Calculated properties

monolayer α-In2Se3-type Al2SeTe2 whose planes run Se, Al, Te, Al, Te from the bottom (the polar form is the one with its fourfold metal below, uniform polarization reversal at fixed lattice, starting with the fourfold metal below and sixfold above, s is the path length over all atoms) was studied in r²SCAN+rVV10 (remark: not checked against measurements), where its V(top vacuum) − V(bottom vacuum) at s = 0.37 Å equals -1.37 V, its V(top vacuum) − V(bottom vacuum) at s = 0.75 Å equals -1.27 V, its V(top vacuum) − V(bottom vacuum) at s = 1.27 Å equals -1.01 V, its V(top vacuum) − V(bottom vacuum) at s = 1.63 Å equals -0.79 V, its V(top vacuum) − V(bottom vacuum) at s = 2.03 Å equals -0.45 V and its V(top vacuum) − V(bottom vacuum) at s = 2.52 Å equals 0.21 V.